Simulation summary

rev-vdW-DF2 run on hydrogen-terminated silicon (100)-(2×1) with one hydrogen atom at each end of every dimer, band of the C-C stretch of CH3 bonded to C (mixed with the rock of CH3 bonded to C; bend of CH bonded to two C and Ru; the lower in wavenumber of 2 such; one mode per cell) at the reacting site after the step Si-H* + Ru(EtCp)(dmpd) → Si-Ru(EtCp)* + Hdmpd (dmpd = 2,4-dimethylpentadienyl), slab model with a cell area of 1.2 nm² (remark: the product may have lower forms) finished: band position (harmonic approximation) = 964 1/cm
DFT-r2SCAN run on rutile SnO2 (space group P42/mnm), Ga on Sn's site next to N on O's site, charge +4, C1 symmetry, local vibrational mode: the 3rd highest of 4 found about its light atoms (remark: its lab check passed, but had no case like this; may lie within the host's longitudinal optical band) finished: harmonic wavenumber ν̃ = 818 1/cm, harmonic vibrational frequency with the defect's ¹⁴N replaced by ¹⁵N = 814 1/cm
rev-vdW-DF2 run on bare (0001) surface of α-Al2O3, band of the torsion of CH3 bonded to Si (the lower in wavenumber of 2 such; one mode per cell) at the reacting site after the step SiMe3Cl → SiMe3* + Cl*, slab model with a cell area of 1.4 nm² (remark: such values missed their lab check in r2SCAN+rVV10; other bonds also changed, which the equation doesn't show; the product may have lower forms) finished: band position (harmonic approximation) = 296 1/cm
rev-vdW-DF2 run on hydroxylated (001) surface of monoclinic ZrO2 with 7.5 bridging OH groups per nm², band of the O-H stretch of hydrogen-bonded OH bonded to two Zr (the lower in wavenumber of 2 such; one mode per cell) at the reacting site after the step O-H* + MoO2Cl2 → O-MoO2Cl* + HCl, slab model with a cell area of 1.1 nm² (remark: such values missed their lab check in r2SCAN+rVV10; the product may have lower forms) finished: band position (harmonic approximation) = 3000 1/cm
r2SCAN+rVV10 run on α-cristobalite SiO2(101) slab bearing 4.9 single silanols (≡Si-OH) per square nanometer of surface, band of the bend of OH bonded to Si (mixed with the Si-O stretch of OH bonded to Si; motion of the slab's own bonds; the lower in wavenumber of 2 such; 2 modes per cell) at the reacting site before the step O-HfCl3* + glycol → O-HfCl2(OCH2CH2OH)* + HCl (earlier: HfCl4 binds at O-H and loses Cl as HCl), slab model with a cell area of 1.6 nm² (remark: such values missed their lab check in r2SCAN+rVV10; less sure, as it couples to atoms that were held) finished: intensity-weighted average harmonic wavenumber = 860 1/cm
r2SCAN+rVV10 run on hydroxylated (-111)-oriented monoclinic HfO2 surface with 2.3 × 10¹⁴ terminal and 2.3 × 10¹⁴ bridging OH per cm², band of the Hf-O stretch of OH bonded to two Hf (one mode per cell) at the reacting site before the step O-MoF5* + H2O → O-MoF4(OH)* + HF (earlier: MoF6 binds at O-H and loses F as HF), slab model with a cell area of 1.3 nm² (remark: such values missed their lab check in r2SCAN+rVV10; other bonds also changed, which the equation doesn't show; less sure, as it couples to atoms that were held) finished: band position (harmonic approximation) = 530 1/cm, harmonic frequency of the deuterated isotopologue (D replacing H) = 485 1/cm
rev-vdW-DF2 run on bare molybdenum (110) substrate, band of the Co-C stretch of CH bonded to two C and Co (one mode per cell) at the reacting site after the step CoCp(CO)2 → Co(C5H5)(CO)* + CO*, slab model with a cell area of 1.1 nm² (remark: such values missed their lab check in r2SCAN+rVV10; the product may have lower forms) finished: band position (harmonic approximation) = 344 1/cm
r2SCAN+rVV10 run on β-Si3N4(0001) with 6.0 NH2 and 6.0 NH per nm², band of the N-C stretch of CH2 bonded to C and N (mixed with the C-C stretch of CH3 bonded to C; rock of CH3 bonded to C; the lower in wavenumber of 2 such; one mode per cell) at the reacting site after the step N-H* + Hf(NEtMe)4 → N-Hf(NEtMe)3* + HNEtMe, 1.5 nm² cell (remark: such values missed their lab check in r2SCAN+rVV10; the product may have lower forms) finished: band position (harmonic approximation) = 889 1/cm, harmonic frequency of the deuterated isotopologue (D replacing H) = 727 1/cm
DFT-PBEsol run on bare ruthenium (0001) substrate, band of the rock of CH3 bonded to N (the highest in wavenumber of 3 such; one mode per cell) at the reacting site before the step NMe2* → NMe* + CH3* (earlier: NMe2 is adsorbed alone), slab model with a cell area of 1.0 nm² (remark: such values missed their lab check in r2SCAN+rVV10) finished: band position (harmonic approximation) = 1159 1/cm
RPBE at r2SCAN's lattice run on hafnium silicate (space group I41/amd), P–vacancy complex (P_Si–V_Si), charge -3, C1 symmetry, local vibrational mode: the only one (remark: its lab check passed, but had no case like this; the structure may be metastable in r2SCAN; may lie within the host's longitudinal optical band) finished: harmonic wavenumber ν̃ = 1142 1/cm
DFT-r2SCAN run on rhombohedral LaAlO3 (space group R-3c), N on O's site next to N on O's site, charge 0, C1 symmetry, local vibrational mode: the only one found about its light atoms (remark: its lab check passed, but had no case like this) finished: harmonic wavenumber ν̃ = 820 1/cm, ω_harm (¹⁴N → ¹⁵N at both defect N sites) = 813 1/cm
r2SCAN+rVV10 run on uncovered Cu2O(111), band of the antisymmetric Cu-O stretch of O bonded to three Cu and Hf (one mode per cell) at the reacting site after the step HfCl4 → HfCl3* + Cl*, slab model with a cell area of 1.2 nm² (remark: such values missed their lab check in r2SCAN+rVV10; another termination may be more stable; the product may have lower forms) finished: band position (harmonic approximation) = 522 1/cm